Simulation summary

La2Ni3ZnSb4 (space group P-4m2), -1% uniaxial strain along [110]; GGA-PBEsol; mean transverse strain ε$_{trans}$: 0.367 %
LuAu$_{2}$ (space group P6/mmm), under uniaxial strain of +1.2% in the [0001] direction; r²SCAN; mean transverse strain ε$_{trans}$: -0.169 %
Co$_{2}$Ga$_{3}$ (space group P$\bar{3}$m1), under uniaxial strain of -1% in the [0001] direction; r²SCAN; mean transverse strain ε$_{trans}$: 0.223 %
NbMo$_{2}$S$_{3}$Se$_{3}$ (space group P3m1), under uniaxial strain of +0.5% in the [1$\bar{1}$00] direction; r2SCAN+D3(BJ); mean transverse strain ε$_{trans}$: -0.119 %
BaMg$_{2}$Au$_{2}$ (space group I4/mmm), under uniaxial strain of +1.5% in the [001] direction; r²SCAN; mean transverse strain ε$_{trans}$: -0.482 %
rhombohedral Bi2Te3 (space group R-3m), +2.4% uniaxial strain along [0001]; HSE06+D3; mean transverse strain ε$_{trans}$: -0.395 %
InGa$_{5}$AsSb$_{5}$ (space group P3m1), under uniaxial strain of +2.4% in the [0001] direction; r²SCAN; mean transverse strain ε$_{trans}$: -0.397 %
FeNi$_{9}$Cu$_{2}$ (space group P4/mmm), under uniaxial strain of -1.2% in the [001] direction; r²SCAN; mean transverse strain ε$_{trans}$: 0.481 %
NpGa$_{3}$ (space group P4/mmm), under uniaxial strain of +0.75% in the [110] direction; GGA-PBEsol (remark: not the ground state); mean transverse strain ε$_{trans}$: -0.179 %
L10 NbIr, under uniaxial strain of +2% in the [001] direction; r²SCAN; mean transverse strain ε$_{trans}$: -0.662 %
ScZrP$_{2}$ (space group R$\bar{3}$m), under uniaxial strain of -2.4% in the [0001] direction; r²SCAN; mean transverse strain ε$_{trans}$: 0.730 %
tetragonal Nb$_{4}$N$_{3}$, under uniaxial strain of -0.75% in the [110] direction; r²SCAN; mean transverse strain ε$_{trans}$: 0.208 %